formula & space group & method & volume [Å³/atom] \\
\hline
Zr7B10S2 & P-3m1 & r²SCAN & 11.8 \\
SrGe2O5 & Pnma & r²SCAN & 14.7 \\
Ra4Pb3Sn & Pmm2, no. 25 & r²SCAN & 44.7 \\
AgCdInS3 & Cm & r²SCAN+rVV10 & 24.5 \\